DFT results

stannite CZGeSe, interstitial hydrogen atom by hybrid DFT (HSE06) (remark: further charges may be stable) -> transition level (−1/+1) above E_v 0.81 eV, transition level (−1/+1) below E_c 0.11 eV
ScNiS₂ (P3m1, no. 156) by hybrid DFT (HSE06) -> calculated E_gap 0.7 eV
IGZO (R3m, no. 160), substitutional manganese impurity at the zinc site by r²SCAN with HSE06 band edges -> classical barrier for electron capture by multiphonon emission at a center of charge +2 0.10 eV
P4̄2m AgIn₅Se₈(001)/I4mm Pb₂ZrTiO₆(110) [perovskite (100)] heterostructure by r²SCAN+rVV10 with HSE06 band edges (remark: this method missed its lab check) -> conduction band offset ΔE_c (positive if lower in Pb₂ZrTiO₆) -2.28 eV
ZnMoTeO6 (P21212), Mo vacancy, in the growth that favours it most by r²SCAN+rVV10 with HSE06 band edges -> formation energy with the Fermi level at midgap 4.43 eV
Zn₂Pt₅Pd₂ (C2/m, no. 12) by DFT (r2SCAN) -> electric field gradient asymmetry η at the palladium nucleus 0.15
CuNbO3 (C2/m), Ni on Nb's site, site 4h at 0 0.2 0.5, in the growth that favours it most by r²SCAN with HSE06 band edges -> formation energy with the Fermi level at midgap 1.16 eV
Pm3̄m YMg(110)/Fm3̄m HgPo(110) by r²SCAN+rVV10 (remark: the work of separation and contact potential missed their lab checks) -> contact potential difference (CPD) -0.66 eV
BaAlF6 (Fm-3m) by hybrid DFT (HSE06) -> calculated E_gap 1.0 eV
CuS₂Br (P2₁/c, no. 14) by r²SCAN+rVV10 shifted to the HSE06 gap -> direct contribution to the absorption coefficient at 589 nm 12 per μm
ZrOTe (P4/nmm, no. 129) by r²SCAN+SOC (remark: The undoped crystal's own electrons and holes change the coefficient by 10 μV/K or more up to 10¹⁸ per cm³ at 600 K and up to 10¹⁹ at 900 K, and the second set's often at heavier doping and lower temperature too. Those values hang on the gap, and on giving electrons and holes the same relaxation time. r2SCAN usually makes a gap too narrow. HSE06 gives these bands a gap of 1.04 eV) -> intrinsic carrier concentration at 300 K 2.1e+14 cm^-3
Au₂Rb₂Se₃ (C2/c, no. 15) by r²SCAN+rVV10 -> absolute value of the nuclear quadrupole coupling constant of gold 667 MHz, highest zero-field quadrupole resonance frequency of the Au nuclei 334 MHz
AlFeIr₂ (P4/mmm, no. 123) by r²SCAN+SOC -> m_orb(Fe) for M ∥ c 0.071 μ_B, m_orb(Al) for M ∥ c -0.001 μ_B, Fe orbital moment for magnetization along the a axis 0.078 μ_B
SnP2Se6 (R3) by r²SCAN+rVV10 -> root mean square atomic displacement (Sn, ∥ c, 298 K) 0.135 Å, rms displacement of Sn perpendicular to c at 298 K 0.100 Å, root mean square atomic displacement (P, ∥ c, 298 K) 0.118 Å, rms displacement of P perpendicular to c at 298 K 0.095 Å, root mean square atomic displacement (Se, ∥ c, 298 K) 0.138 Å, rms displacement of Se perpendicular to c at 298 K 0.117 Å
GaNi₆Fe₂ (C2/m, no. 12) by r²SCAN+SOC -> magnetic anisotropy constant K 0.32 MJ/m³, MCA energy 0.025 meV per magnetic atom, μ₀H_K 0.73 T, hardness parameter κ 0.57, BH_max limit 249 kJ/m³
Ca₆ON₂F₃ (C2/m, no. 12) by DFT (r2SCAN) -> magnetic moment 0.0 Bohr magnetons per atom
V₃SrCs₂F₁₂ (C2/m, no. 12) by r²SCAN+U -> magnetic Curie temperature 39 K
KVO₆S (P2₁2₁2₁, no. 19), temperature: 300 K by DFT (r2SCAN) -> median group speed of heat-carrying modes in the direction of best heat conduction 2.5 km/s
ScBiS₃ (P2₁/m, no. 11) by HSE06+SOC -> intrinsic Seebeck coefficient along the direction of highest electrical conductivity at 600 K 180 uV/K, zero-doping Seebeck coefficient at 600 K in the second most conductive principal direction -378 uV/K, undoped Seebeck coefficient along the third-best conducting direction at 600 K 1167 uV/K
4H-ZnSe (P63mc) by DFT (r2SCAN) -> Zn root mean square displacement (1D RMSD) at 298 K 0.113 Å, Se root mean square displacement (1D RMSD) at 298 K 0.098 Å
P6̄2m TaN(112̄0)/Pnnm PtO₂(110) by r²SCAN+rVV10 -> interface dipole barrier -2.04 eV
RbIrPbH6 (P3m1) by DFT (r2SCAN) -> absolute value of the nuclear quadrupole coupling constant of iridium 157 MHz, highest zero-field quadrupole resonance frequency of the Ir nuclei 78.5 MHz, V_zz at the Pb nucleus 6.33 ×10²¹ V/m², electric field gradient asymmetry η at the lead nucleus 0.00
P4̄3m Cu₃TaS₄(110)/Pmc2₁ AlGaN₂(100) [wurtzite (11-20)] by r²SCAN+rVV10 -> work of separation per unit area 0.77 J/m², interface dipole barrier 1.61 eV
Zn₃MgS₄ (Pm, no. 6) by DFT (r2SCAN) -> Mg a-axis RMS displacement at 298 K 0.109 Å, r.m.s. amplitude of vibration of magnesium parallel to the b axis at 298 K 0.106 Å, root mean square atomic displacement (Mg, ∥ c, 298 K) 0.105 Å, Zn a-axis RMS displacement at 298 K 0.104 Å, r.m.s. amplitude of vibration of zinc parallel to the b axis at 298 K 0.105 Å, root mean square atomic displacement (Zn, ∥ c, 298 K) 0.105 Å
ZnAuAg (P6₃/mmc, no. 194), 197Au nuclear gamma resonance (NGR) spectrum by DFT (r2SCAN) -> Au Mössbauer ΔE_Q 0.95 mm/s, V_zz at the Au nucleus 8.95 ×10²¹ V/m², electric field gradient asymmetry η at the gold nucleus 0.00
TaLaN₃ (C2/m, no. 12) by DFT (r2SCAN) -> calculated E_gap 0.0 eV
AgCe₃Cs₄S₈ (R3̄m, no. 166) by hybrid DFT (HSE06) -> max abs(m) in Ce atomic spheres 0.99 μ_B
Si₀.₇₅Ge₀.₁₅₆₂₅Sn₀.₀₉₃₇₅/Ge heterojunction on Si₀.₃₄₃₇₅Ge₀.₆₅₆₂₅(001) by HSE06+SOC (remark: the electron barrier from the first layer into the second missed its lab check) -> conduction band offset ΔE_c (positive if lower in Si₀.₇₅Ge₀.₁₅₆₂₅Sn₀.₀₉₃₇₅) 0.315 eV
Ta₂La₃N₅Se₂ (I4/mmm, no. 139) by HSE06+SOC -> thermopower of the undoped material at 300 K assuming DOS-proportional scattering -663 uV/K
InSiS3 (C2/m), holes by HSE06+SOC -> thermopower at 300 K for a doping level of 1e+18 cm⁻³ 656 uV/K, thermopower at 300 K for a doping level of 1e+19 cm⁻³ 458 uV/K, thermopower at 300 K for a doping level of 1e+20 cm⁻³ 266 uV/K, thermopower at 300 K for a doping level of 1e+21 cm⁻³ 93 uV/K
Th4OsRhTe2 (P2/m) by r²SCAN+rVV10 -> V_zz at the Os nucleus -14.9 ×10²¹ V/m², electric field gradient asymmetry η at the osmium nucleus 0.10, absolute value of the nuclear quadrupole coupling constant of osmium 309 MHz, highest zero-field quadrupole resonance frequency of the Os nuclei 155 MHz
La5Ir2Ag (I4/mcm) by DFT (r2SCAN) -> V_zz at the Ir nucleus -6.52 ×10²¹ V/m², electric field gradient asymmetry η at the iridium nucleus 0.98, absolute value of the nuclear quadrupole coupling constant of iridium 129 MHz, highest zero-field quadrupole resonance frequency of the Ir nuclei 74.0 MHz